Crystal, System, Theory, Remark, C_Q (e²qQ/h) of ¹⁷O [MHz]
a-In–Ga–Zn–O with cation ratio In:Ga:Zn = 4:1:1, "O atom (bonded to 2 In, 1 Ga and 1 Zn at 2.12 to 2.20 Å), undefected host, quenched structure no. 2", HSE06 on r²SCAN geometries, "such values missed their lab check; a learned potential made the glass; the sign means little, as η is near 1", 1.80